| Crystal | Space group | System | Functional | Remark | Result |
|---|---|---|---|---|---|
| Au1 Sr2 | I4/mcm, no. 140 | neutral Sr antisite on the Au site, 24-atom simulation cell | r²SCAN+D4 | - | density of states within about 0.4 eV of the Fermi level 0.796 states/eV per atom |
| As1 Os1 Zr1 | P31m, no. 157 | neutral As monovacancy (next to 3 Os and 6 Zr), 27-atom simulation cell | MS-PBEl | - | density of states within about 0.4 eV of the Fermi level 0.411 states/eV per atom |
| Sb2 Ti1 Zr1 | P21, no. 4 | neutral Zr antisite on the Sb site (next to 6 Sb, 3 Ti and 4 Zr), 32-atom simulation cell | hybrid DFT (HSE06) | - | density of states within about 0.4 eV of the Fermi level 0.469 states/eV per atom |
| Hf3 Te2 | I4/mmm, no. 139 | vanadium-for-Hf substitution (10-fold site), 1 in every 15 substituted | HSE06+D3(BJ) | - | density of states within about 0.4 eV of the Fermi level 0.348 states/eV per atom |
| C1 N5 Nb4 V2 | P3m1, no. 156 | neutral O in an interstitial position, 48-atom simulation cell | hybrid DFT (HSE06) | - | density of states within about 0.4 eV of the Fermi level 0.215 states/eV per atom |
| C1 Ni1 Ti1 | P-62m, no. 189 | neutral Ni monovacancy, 27-atom simulation cell | DFT (r2SCAN) | doubtful: the average over energy may be far from the value at the Fermi level itself, and can even change the other way | density of states within about 0.4 eV of the Fermi level 0.453 states/eV per atom |
| Au1 Rh3 Y2 | R-3m, no. 166 | In-for-Au substitution, 1 in every 4 substituted | r²SCAN+SOC | - | density of states within about 0.4 eV of the Fermi level 0.724 states/eV per atom |
| tungsten diboride (WB2) | R-3m, no. 166 | Ti-for-W substitution, with 7.14% titanium | DFT (r2SCAN) | - | density of states within about 0.4 eV of the Fermi level 0.270 states/eV per atom |
| Sr2AgCu3Sb4 | P-4m2 | neutral Sb vacancy (site 1 of 3), 30-atom cell | optB88-vdW | - | density of states within about 0.4 eV of the Fermi level 0.310 states/eV per atom |
| Al3 Ru2 | I4/mmm, no. 139 | As-for-Al substitution (next to 6 Al and 8 Ru), with 3.7% arsenic | r²SCAN+SOC | - | density of states within about 0.4 eV of the Fermi level 0.255 states/eV per atom |
| Cr3Si-type trimolybdenum silicide | - | - | HISS | - | density of states within about 0.4 eV of the Fermi level 0.356 states/eV per atom |
| Ge1 Mn3 | I4/mmm, no. 139 | Ni-for-Mn substitution (site 1 of 2), 1 in every 24 substituted | DFT (r2SCAN) | doubtful | density of states within about 0.4 eV of the Fermi level 0.599 states/eV per atom; spin polarisation near the Fermi level -22.81 %; net spin moment of the cell 16.2 μB; largest spin moment on one atom 3.735 μB |
| Ga3 La2 Pd1 Zn4 | P-4m2, no. 115 | neutral Zn self-interstitial, 30-atom simulation cell | hybrid DFT (HSE06) | - | density of states within about 0.4 eV of the Fermi level 0.338 states/eV per atom |
| Al3 Ca2 Ga4 Zn1 | P-4m2, no. 115 | neutral Ga monovacancy (site 3 of 3), 30-atom simulation cell | r²SCAN+D3(BJ)-ATM | - | density of states within about 0.4 eV of the Fermi level 0.254 states/eV per atom |
| Al1 Sn1 Ti2 | P4/mmm, no. 123 | neutral Al self-interstitial, 32-atom simulation cell | DFT (PBEsol) | - | density of states within about 0.4 eV of the Fermi level 0.758 states/eV per atom |
| Bi2 Pd1 Y6 | P31m, no. 157 | neutral Y monovacancy (11-fold site), 27-atom simulation cell | r²SCAN+rVV10+SOC | - | density of states within about 0.4 eV of the Fermi level 1.073 states/eV per atom |
| Ir4 Sr1 Y1 | F-43m, no. 216 | - | DFT (PBEsol) | - | density of states within about 0.4 eV of the Fermi level 0.777 states/eV per atom |
| C5 Nb2 Si3 | P3m1, no. 156 | - | DFT (LDA) | - | density of states within about 0.4 eV of the Fermi level 0.352 states/eV per atom |
| Mg2Fe3P | R-3m | neutral P vacancy, 24-atom cell | mBEEF | not the ground state | density of states within about 0.4 eV of the Fermi level 0.696 states/eV per atom; spin polarisation near the Fermi level -46.86 %; net spin moment of the cell 27.68 μB; largest spin moment on one atom 2.650 μB |
| 1T-vanadium(IV) sulfide | - | Mo-for-vanadium substitution, 1 in every 9 substituted | BEEF-vdW | doubtful: it relaxed to a cell whose proportions differ from the given one's by over 8% | density of states within about 0.4 eV of the Fermi level 0.539 states/eV per atom; spin polarisation near the Fermi level 11.93 %; net spin moment of the cell 2.789 μB; largest spin moment on one atom 0.426 μB |
| Pt1 S2 Sn1 Te2 | P3m1, no. 156 | As-for-S substitution (site 1 of 2), 1 in every 8 substituted | rVV10 | - | density of states within about 0.4 eV of the Fermi level 0.331 states/eV per atom |
| As2 Ba5 Bi1 | I4/mcm, no. 140 | neutral Bi monovacancy, 32-atom simulation cell | DFT (r2SCAN) | doubtful: the average over energy may be far from the value at the Fermi level itself, and can even change the other way | density of states within about 0.4 eV of the Fermi level 0.546 states/eV per atom |
| Pt5 Se7 Te3 | P1, no. 1 | P-for-Te substitution (site 3 of 3), 1 in every 6 substituted | r²SCAN+D3(BJ) | - | density of states within about 0.4 eV of the Fermi level 0.225 states/eV per atom |
| Ge1 Ni6 Ti1 | P4/mmm, no. 123 | - | DFT (LDA) | - | density of states within about 0.4 eV of the Fermi level 0.601 states/eV per atom |
| Pd3In | Pm-3m | Cu substituting for In, 25% Cu | DFT (LDA) | - | density of states within about 0.4 eV of the Fermi level 0.892 states/eV per atom |
| LaRh2P2 | Fmmm | - | HISS | - | density of states within about 0.4 eV of the Fermi level 0.257 states/eV per atom |
| MgCu2-type CePt2 | - | - | PBEsol+SOC | - | density of states within about 0.4 eV of the Fermi level 2.600 states/eV per atom; largest spin moment on one atom 0.465 μB; largest orbital moment on one atom, in size 0.333 μB |
| As11 Br1 W6 | Cm, no. 8 | - | DFT (PBEsol) | - | density of states within about 0.4 eV of the Fermi level 0.502 states/eV per atom |
| D019 Ti3Sn | P63/mmc | V substituting for Sn, 1 in 6 | DFT (PBEsol) | - | density of states within about 0.4 eV of the Fermi level 1.194 states/eV per atom |
| L12 Ag3In | - | Cr-for-Ag substitution, 1 in every 24 substituted | hybrid DFT (HSE06) | doubtful | density of states within about 0.4 eV of the Fermi level 0.288 states/eV per atom; net spin moment of the cell 4.274 μB |
| Sr3ScTi2O9 | P-3m1 | - | HSEsol | - | density of states within about 0.4 eV of the Fermi level 0.332 states/eV per atom |
| Mn12 Ti1 | C2/m, no. 12 | - | DFT (LDA) | - | density of states within about 0.4 eV of the Fermi level 1.345 states/eV per atom |